Within HSE06, interstitial hydrogen close to the interface between Al2SiO5 and GaN(0001) (GaN(0001) Ga-face/amorphous Al2SiO5, interface 1, 1.8 Å into the Al2SiO5, bonds to 1 O (q = +1), to 1 Si (q = -1), EF at EV of GaN, chemical potential from H2 molecules) (remark: one site in one model; its depth differs with its charge; not checked against measurements) is found to have an E^f (q = +1) of -2.65 eV.
Within r²SCAN on HSE06 geometries, a Hf atom occupying an Al lattice site next to a missing N atom (Hf(Al)–V(N)) in AlN (charge 0, spin 1, about Cs symmetry, nucleus: Al with 3 N at 1.89 to 1.92 Å, 2.84 Å from the atom with the most spin) is found to have a ²⁷Al nuclear quadrupole coupling constant (NQCC) of 6.25 MHz and a Voronoi spin population of the atom of 0.220 electrons.
BiF5(s) (chain structure, space group I4/m, 1 formula unit per primitive cell) was studied in rev-vdW-DF2 (remark: this method missed its lab check on differences between like compounds; melting and decomposition are ignored; the crystal's bond lengths may be wrong, to judge by measurements; this functional's sublimation energies depend on the pseudopotentials), where its log10(p_vap/Pa) at 0 °C equals 0.0, its log10(p_vap/Pa) at 25 °C equals 1.3, its log10(p_vap/Pa) at 50 °C equals 2.4, its log10(p_vap/Pa) at 100 °C equals 4.2 and its T_sub(P_vap = 1 Torr) equals 316 K.
Within HISS, O_i in the interfacial region of GeO2 on Ge(001) (distance to interface 1 = 5.2 Å, in a-GeO2, local coordination 1 Ge + 1 O at q = 0, 2 Ge at q = -2) (remark: one site in one model; shallow levels aren't counted; the defect moves or rebonds away from this site; its depth differs with its charge) is found to have an equilibrium trap charge state with EF at Ev of Ge of 0.00 e and a stable charge q with the Fermi energy at the bottom of the Ge conduction band of -2 e.
Within r²SCAN+rVV10 with HSE06 band edges, Ru on Pb's site in rock-salt PbSe (Fm-3m) (remark: spin-orbit coupling matters here, and is left out; less sure for a partly filled d or f shell; a charge may not be stable; this method missed its lab check) is found to have an ε(3+/2+) − Ev of 0.02 eV, an Ec − ε(3+/2+) of 0.70 eV, an ε(2+/+) − Ev of 0.17 eV and an Ec − ε(2+/+) of 0.55 eV.
C on S's site next to C on S's site in 2H-MoS2 (P63/mmc) (2H polytype, at the measured lattice, charge -1, D3h symmetry, local vibrational mode: the 4th highest of 5, shared by the defect's C and C) was studied in r2SCAN (remark: may lie within the host's longitudinal optical band), where its change in harmonic wavenumber when both of the defect's carbon-12 atoms are replaced by carbon-13 equals -10.0 cm^-1.
Within r2SCAN, layered hexagonal (held flat) AlN with Ca on 16.7% of the cation sites and Zr on 16.7% of the cation sites (clamped to the wurtzite phase's (0001) plane at +2% biaxial strain, one quasi-random Al32Ca8Zr8N48 cell) (remark: not checked against measurements) is found to have a unit-cell parameter a of 3.376 Å and a cell length c of 4.583 Å.
One P atom captured by the Ti monovacancy in TiSi2 (Cmcm, #63) was studied in PBEsol on rescaled r²SCAN geometries (remark: not checked against measurements; the lowest interstitial has a host atom off its site, which may take a high barrier to reach; in the undisturbed crystal it would dissolve less, bind to vacancies more strongly and perhaps move faster), where its base-10 logarithm of the number of vacancies per host atom needed to bind half of the phosphorus atoms at 100 °C equals -41.1, its base-10 logarithm of the number of vacancies per host atom needed to bind half of the phosphorus atoms at 400 °C equals -22.8 and its base-10 logarithm of the number of vacancies per host atom needed to bind half of the phosphorus atoms at 800 °C equals -14.3.
isolated Ir(ads) at step B (triangular microfacet) of Re(0001) was studied in transition-state theory on PBEsol with r²SCAN+rVV10's prefactor (remark: the same calculation in r2SCAN+rVV10 missed its lab check on barriers; the prefactor is assumed, and may be tenfold off), where its Γex per path for step descent at 25 °C equals 1100 s⁻¹, its Γex per path for step descent at 100 °C equals 84000 s⁻¹, its Γex per path for step descent at 250 °C equals 1.2e+07 s⁻¹ and its Γex per path for step descent at 400 °C equals 1.9e+08 s⁻¹.
Within RPBE//r²SCAN+rVV10, the reaction Zn* + F* + H2O(g) → Zn(OH)* + HF(g) at a top Zn atom (originally bonded to 5 F) on (110) ZnF2 surface (periodic surface cell, 1.65 nm² in area) (remark: not checked against measurements) is found to have a reaction energy for uptake of the ligand of 0.10 eV.
Within r²SCAN+rVV10//rev-vdW-DF2, the surface step Si2H6* + Br* → SiH3SiH2* + HBr* on the Si-terminated TaSi2(10-12) surface carrying 7.9 preadsorbed Br per nm² (slab area 1.53 × 10⁻¹⁴ cm² per cell) (remark: the same calculation in rev-vdW-DF2 missed its lab check on clean surfaces' barriers; the surface itself rearranges; it may split as it lands; the layer rearranges into a higher form than its reference, and a lower one may exist; an adsorbed state may be short-lived; the layer has a lower arrangement that the search missed; the barrier may be too high, as the path starts above the reactants' lowest state; may include a further rebuilding of the surface) is found to have an activation barrier with respect to the separately adsorbed reactants of 1.93 eV.
the NbSi2(10-12) surface reaction Si2H6* → SiH3SiH2* + H* (Si-terminated slab, 13.7 at./nm² of preadsorbed Si) (slab area 1.53 × 10⁻¹⁴ cm² per cell) was studied in rev-vdW-DF2 (remark: not checked against measurements; the layer has a lower arrangement that the search missed), where its reaction energy relative to isolated adsorbed species, without coadsorbate interactions equals -0.90 eV.